Calculated properties

Within r2SCAN meta-GGA, FeH7LiMg (space group No. 31) is found to have a calculated band gap of 2.6 eV. Within r2SCAN meta-GGA, Sc3GaC (space group Pm-3m) is found to have a density of 4.04 g/cm³, an energy above competing phases of -155 meV/atom, a cohesive energy of 5.29 eV/atom and a states at Fermi level of 0.07 per eV per atom. GaSi2P (space group Pmm2) was studied in HSE06 hybrid DFT, where its calculated least direct gap equals 1.46 eV. FIO (space group No. 19) was studied in diffusion Monte Carlo on cohesion (with LDA's fixed nodes), where its cohesive energy by diffusion Monte Carlo equals 2.22 eV per atom. Within r2SCAN+U, AgCrF5 (space group C2/c) is found to have a volume of 14 Å³/atom. Within HSE06 hybrid DFT, CsAgPO4 (space group Cmme) is found to have a formation energy of -1.7 eV/atom. Within r2SCAN+rVV10, BiPoS2Sb (space group No. 14) is found to have a volume of 29 Å³/atom. Within r2SCAN+U, Cl4CoLi2 (space group No. 65) is found to have a formation energy of -1.6 eV/atom. Within r2SCAN meta-GGA, InLiSe2 (space group No. 112) is found to have a volume of 26 Å³/atom. Within mBJ, AuSeTl (space group No. 51) is found to have a calculated band gap in mBJ of 0.34 eV. Within r2SCAN+rVV10, CuF3Rb (space group No. 127) is found to have a magnetic moment of 0.0 μB/atom. Within GGA-PBE, elpasolite Cs2I6LaLi is found to have a formation energy of -1.5 eV/atom. Within PBE+U linear response, mean field, Fe2MnO4 (space group No. 74) (transition: Curie) is found to have a mean-field Curie temperature by linear response of 853 K. N2NbRb (space group No. 122) was studied in GGA-PBE, where its calculated band gap equals 1.9 eV. Cl6LiMoRb2 (space group No. 146) was studied in r2SCAN meta-GGA (remark: the magnetic order is undecided), where its largest atomic moment equals 2.03 μB, its magnetisation equals 0.04 T and its lead of parallel spins over the best other order equals -98 meV per magnetic atom. Within TASK, BLiN4Si2 (space group No. 26) is found to have a calculated excess of the least direct gap over the band gap in TASK of 0.80 eV.